Task: estimate the r²SCAN result for monoclinic Sr2CuNiCoFeN4 in P2.
Answer: maximum atomic magnetic moment μ_max 2.99 Bohr magnetons, saturation magnetization 0.09 T, magnitude of the spin polarization at the Fermi level 73 % and energetic preference for ferromagnetism over the lowest-lying alternative ordering -167 meV per magnetic atom

Q: What does r²SCAN give for Fe3Co3Rh2 in Cm?
A: The maximum atomic magnetic moment μ_max is 3.10 Bohr magnetons, the saturation magnetization is 1.99 T, the magnitude of the spin polarization at the Fermi level is 67 % and the energetic preference for ferromagnetism over the lowest-lying alternative ordering is 141.1 meV per magnetic atom.

Q: What does r²SCAN+rVV10 give for trigonal InGaSe in P-3m1?
A: The formation enthalpy is -0.39 eV atom⁻¹.

Q: What does r²SCAN+rVV10 give for trigonal Zn2Nb2Se5 in P3?
A: The calculated density is 6.10 g cm⁻³, the E_hull (compound itself excluded from the hull) is 91 meV per atom, the E_coh per atom is 4.24 eV atom⁻¹ and the N(EF) is 0.19 per eV per atom.